OH adsorbed on bare Co(0001), coverage 1.19 per nm², intact by r²SCAN+rVV10 → min. d(O–Co), adsorbate O to surface Co 1.98 Å, maximum change in O–H bond length upon adsorption -0.012 Å